Calculated properties

GGA-PBE run on WHfO5 (I4mm, no. 107), fixed TiWO5 cell finished: avg. NN distance r_NN = 1.827 Å, ⟨d_NN⟩ (Hf site, 5-fold coordination) = 1.945 Å
r²SCAN run on Sc2InGa2N5 (Immm), on the lattice of Sc2InAl2N5 finished: avg. NN distance r_NN = 2.139 Å, ⟨d_NN⟩ (Ga site, 6-fold coordination) = 2.179 Å
GGA-PBE run on ordered Mg0.5Hg0.5Se0.5Te0.5 (Pmm2, no. 25), fixed CdHgSeTe cell finished: avg. NN distance r_NN = 2.738 Å, ⟨d_NN⟩ (Mg site, 4-fold coordination) = 2.750 Å
r2SCAN+rVV10 run on WTaS2Se2 (P3m1, no. 156), (0001) plane strained biaxially by +1.5%, remaining dimensions unchanged finished: avg. NN distance r_NN = 2.491 Å, minimum first-shell coordination distance d_min of W = 2.443 Å, distance from W to its farthest first-shell neighbor = 2.552 Å
GGA-PBEsol run on GaCu (Pm-3m, no. 221) finished: avg. NN distance r_NN = 2.603 Å, unit cell dimension a = 3.006 Å, ⟨d_NN⟩ (Ga site, 8-fold coordination) = 2.603 Å
GGA-PBEsol run on alpha-cristobalite GeO2 (remark: doubtful) finished: avg. NN distance r_NN = 1.753 Å, closest interatomic contact involving germanium = 1.753 Å
GGA-PBEsol run on Ta2O5 (Pmmn, no. 59), (100) plane strained biaxially by +1%, remaining dimensions unchanged finished: avg. NN distance r_NN = 1.919 Å, minimum first-shell coordination distance d_min of O = 1.881 Å, distance from O to its farthest first-shell neighbor = 2.216 Å
rev-vdW-DF2 run on ordered SnS0.5Se0.25Te0.25 (Pm, no. 6), (100) plane strained biaxially by +1%, remaining dimensions unchanged finished: avg. NN distance r_NN = 2.716 Å, minimum first-shell coordination distance d_min of S = 2.621 Å, distance from S to its farthest first-shell neighbor = 2.722 Å
GGA-PBEsol run on ordered Zr0.5Ti0.5Ge (Pmma, no. 51), +1.5% [010]/[001] shear strain finished: avg. NN distance r_NN = 2.694 Å, minimum first-shell coordination distance d_min of Ge = 2.694 Å, distance from Ge to its farthest first-shell neighbor = 3.069 Å
GGA-PBE run on Hf3ZrO8 (P-42m), +2.4% biaxial strain in the (001) plane, other dimensions held finished: avg. NN distance r_NN = 2.095 Å, minimum first-shell coordination distance d_min of Zr = 2.101 Å, distance from Zr to its farthest first-shell neighbor = 2.101 Å
GGA-PBEsol run on Sr (Im-3m), +1.6% biaxial strain in the (001) plane, other dimensions held finished: avg. NN distance r_NN = 4.094 Å, minimum first-shell coordination distance d_min of Sr = 4.094 Å, distance from Sr to its farthest first-shell neighbor = 4.094 Å
r²SCAN run on Pt2SnTe6, sheet finished: avg. NN distance r_NN = 2.719 Å, thickness d from the bottommost to the topmost atom = 3.299 Å, unit cell dimension a = 4.027 Å, unit-cell parameter b = 20.83 Å, ⟨d_NN⟩ (Te site, 3-fold coordination) = 2.774 Å
GGA-PBEsol run on Tl2Sr (P63/mmc, no. 194), fixed BaTl2 cell finished: avg. NN distance r_NN = 3.250 Å, ⟨d_NN⟩ (Sr site, 14-fold coordination) = 3.766 Å
r²SCAN run on cubic CaF2, +1.5% strain along the [110] axis, no transverse cell relaxation finished: avg. NN distance r_NN = 2.364 Å, minimum first-shell coordination distance d_min of Ca = 2.364 Å, distance from Ca to its farthest first-shell neighbor = 2.381 Å
DFT-LDA run on SnGe2O6 (C222), on the lattice of SnSi2O6 finished: avg. NN distance r_NN = 1.718 Å, ⟨d_NN⟩ (Ge site, 4-fold coordination) = 1.696 Å
GGA-PBE run on BC2O (P2221, no. 17), fixed BC2N cell finished: avg. NN distance r_NN = 1.442 Å, ⟨d_NN⟩ (O site, 4-fold coordination) = 1.663 Å